DFT results

[r2SCAN meta-GGA] Ru_Al at the asymmetric Σ75 (3 4̄ 0)/(2 1̄1 10) GB (θ = 52.2°) in CsCl-structured RuAl, energetically preferred among the arrangements tried, N_antisite/A = 1.5 nm⁻² (remark: not checked against measurements): mean E_seg per antisite atom (vs. substitutional site in bulk RuAl, negative = bound) = -0.47 eV
[scalar-relativistic CCSD(T)] an isolated pair of neutral Sc and Sn atoms, lowest electronic state found, relative to the separate atoms (remark: not checked against measurements): pair interaction energy at an interatomic distance of 0.7 Å = 598.8 eV, pair interaction energy at an interatomic distance of 0.8 Å = 368.8 eV, pair interaction energy at an interatomic distance of 0.9 Å = 239.2 eV, pair interaction energy at an interatomic distance of 1 Å = 160.7 eV, pair interaction energy at an interatomic distance of 1.1 Å = 109.7 eV, pair interaction energy at an interatomic distance of 1.2 Å = 75.00 eV